ZrSiC2 (P63mc) was studied in PBEsol, where its min. optical phonon freq. at Γ (imag. as negative) equals 42.07 cm⁻¹.
Within PBEsol, BaSrAl8 (Cmmm) is found to have a min. optical phonon freq. at Γ (imag. as negative) of 52.51 cm⁻¹.
Within PBEsol, Ba2ScSbO6 (P4/mmm) is found to have a min. optical phonon freq. at Γ (imag. as negative) of 92.71 cm⁻¹.
Hf2Si2SeS (P4mm) (+0.5% uniaxial strain along [001]) was studied in PBE, where its min. optical phonon freq. at Γ (imag. as negative) equals 93.76 cm⁻¹.
Nb3N2 (R-3m) was studied in PET-MAD-S 1.6 (machine-learned potential), where its min. optical phonon freq. at Γ (imag. as negative) equals 62.10 cm⁻¹.
Ta3W2C5 (C2/m) was studied in PET-OMat-S (machine-learned potential), where its min. optical phonon freq. at Γ (imag. as negative) equals 80.62 cm⁻¹.
chalcopyrite copper indium diselenide (-0.75% biaxial strain in the (001) plane) was studied in PET-OMat-S+D3(BJ) (machine-learned potential), where its min. optical phonon freq. at Γ (imag. as negative) equals 48.43 cm⁻¹.
zinc sulphate (ZnSO4) (F-43m) (at 6 GPa) was studied in PBEsol, where its min. optical phonon freq. at Γ (imag. as negative) equals -177.8 cm⁻¹.
Within GFN1-xTB (tight binding), a sheet of MoSe2 (-1% biaxial strain in its plane) is found to have a min. optical phonon freq. at Γ (imag. as negative) of 142.1 cm⁻¹.
Within PBE, CdZnTe2 (P-4m2) is found to have a min. optical phonon freq. at Γ (imag. as negative) of 46.13 cm⁻¹.
Within GFN1-xTB (tight binding), C (Fmmm) (+2% uniaxial strain along [100], other dimensions held) is found to have a min. optical phonon freq. at Γ (imag. as negative) of 774.2 cm⁻¹.
In the lab, unstrained La2O3 (P-3m1) shows an electronic permittivity of 4 (refractive index squared) and a refractive index of 2.03 (at 589 nm, only one index listed). Within PBEsol, hexagonal lanthana (P-3m1) (+1.5% biaxial strain in the (10-10) plane) is found to have a min. optical phonon freq. at Γ (imag. as negative) of 101.0 cm⁻¹, a mean electronic dielectric constant ε∞ of 4.842 and a directionally averaged long-wavelength refractive index of 2.200.
ZrSi5N8 (R-3m) was studied in SevenNet-l3i5+D3(BJ) (machine-learned potential), where its min. optical phonon freq. at Γ (imag. as negative) equals 143.1 cm⁻¹.
BaSrTa2O6 (P4/mmm) was studied in PBEsol, where its min. optical phonon freq. at Γ (imag. as negative) equals 74.62 cm⁻¹.
Within optB88-vdW, zinc-blende FeN (F-43m) (+0.8% uniaxial strain along [110]) is found to have a min. optical phonon freq. at Γ (imag. as negative) of 634.4 cm⁻¹.
InGaSe2 (P4/mmm) was studied in PBEsol, where its min. optical phonon freq. at Γ (imag. as negative) equals 50.77 cm⁻¹.